First-principles data

[DFT (r2SCAN)] GeSn (Pmna): volumetric mass density = 5.535 g cm⁻³, average nearest-neighbor distance = 2.570 Å, cell parameter a = 4.312 Å, lattice constant b = 8.727 Å, cell length c = 6.102 Å, avg. NN distance at the Ge site (4 neighbors) = 2.560 Å
[DFT (r2SCAN)] W2GaC (R3m): volumetric mass density = 14.27 g cm⁻³, average nearest-neighbor distance = 2.279 Å, cell parameter a = 2.991 Å, cell length c = 20.26 Å, avg. NN distance at the W site (3 neighbors) = 2.130 Å
[DFT (r2SCAN)] SrTiPt2In (I-4m2): volumetric mass density = 9.814 g cm⁻³, average nearest-neighbor distance = 2.791 Å, cell parameter a = 4.291 Å, cell length c = 11.77 Å, avg. NN distance at the In site (4 neighbors) = 2.693 Å
[DFT (PBEsol)] ordered Zr0.5Ti0.5Se2 (P-1): volumetric mass density = 5.950 g cm⁻³, average nearest-neighbor distance = 2.587 Å, cell parameter a = 6.464 Å, lattice constant b = 6.469 Å, cell length c = 7.143 Å, average distance between Zr and its 7 nearest neighbours = 2.733 Å
[DFT (r2SCAN)] MoCuZn2 (P4/mmm): volumetric mass density = 8.936 g cm⁻³, average nearest-neighbor distance = 2.604 Å, cell parameter a = 2.632 Å, cell length c = 7.784 Å, avg. NN distance at the Mo site (12 neighbors) = 2.741 Å
[DFT (r2SCAN)] BaSr2Si6 (R-3): volumetric mass density = 3.664 g cm⁻³, average nearest-neighbor distance = 2.692 Å, cell parameter a = 6.930 Å, cell length c = 15.72 Å, average distance between Ba and its 6 nearest neighbours = 3.245 Å, average distance between Sr and its 6 nearest neighbours = 3.204 Å
[DFT (r2SCAN)] ZrRuAuZn (Pmmm): volumetric mass density = 11.59 g cm⁻³, average nearest-neighbor distance = 2.718 Å, cell parameter a = 3.728 Å, lattice constant b = 3.957 Å, cell length c = 4.417 Å, avg. NN distance at the Au site (14 neighbors) = 2.982 Å
[r2SCAN+D3(BJ)] Hf2SnSe6 (R-3): volumetric mass density = 6.763 g cm⁻³, average nearest-neighbor distance = 2.682 Å, cell parameter a = 6.556 Å, cell length c = 18.79 Å, avg. NN distance at the Sn site (6 neighbors) = 2.711 Å
[DFT (r2SCAN)] Cd2Be3STe4 (R3m): volumetric mass density = 5.166 g cm⁻³, average nearest-neighbor distance = 2.472 Å, cell parameter a = 4.139 Å, cell length c = 51.64 Å, avg. NN distance at the Be site (4 neighbors) = 2.494 Å
[DFT (r2SCAN)] BeZnPb2Sb3P (P1): volumetric mass density = 6.400 g cm⁻³, average nearest-neighbor distance = 2.435 Å, cell parameter a = 6.107 Å, lattice constant b = 6.112 Å, cell length c = 7.486 Å, avg. NN distance at the Pb site (4 neighbors) = 2.856 Å
[DFT (r2SCAN)] strontium lutetium oxide (SrLu2O4) (Fd-3m): volumetric mass density = 7.512 g cm⁻³, average nearest-neighbor distance = 2.263 Å, cell parameter a = 9.608 Å, avg. NN distance at the Sr site (4 neighbors) = 2.375 Å
[DFT (r2SCAN)] ordered Ga0.2Al0.8Sb (I-4m2): volumetric mass density = 4.437 g cm⁻³, average nearest-neighbor distance = 2.673 Å, cell parameter a = 4.375 Å, cell length c = 30.75 Å, avg. NN distance at the Sb site (4 neighbors) = 2.674 Å
[DFT (PBEsol)] Zr2TiZn (P4/mmm): volumetric mass density = 6.524 g cm⁻³, average nearest-neighbor distance = 2.947 Å, cell parameter a = 3.034 Å, cell length c = 8.174 Å, avg. NN distance at the Zn site (12 neighbors) = 2.965 Å
[DFT (PBEsol)] LaCuNiP2 (I-4m2): volumetric mass density = 6.808 g cm⁻³, average nearest-neighbor distance = 2.451 Å, cell parameter a = 3.900 Å, cell length c = 10.36 Å, avg. NN distance at the Cu site (4 neighbors) = 2.292 Å
[DFT (r2SCAN)] Li2CaI4 (Cmmm): volumetric mass density = 3.973 g cm⁻³, average nearest-neighbor distance = 3.088 Å, cell parameter a = 8.662 Å, lattice constant b = 12.35 Å, cell length c = 4.391 Å, avg. NN distance at the Ca site (6 neighbors) = 3.109 Å
[hybrid DFT (HSE06)] Fr2Rb2CuAg3Te4 (Cm): volumetric mass density = 5.751 g cm⁻³, average nearest-neighbor distance = 3.107 Å, cell parameter a = 23.66 Å, lattice constant b = 4.768 Å, cell length c = 8.272 Å, interaxial angle β in the conventional cell = 110.4 °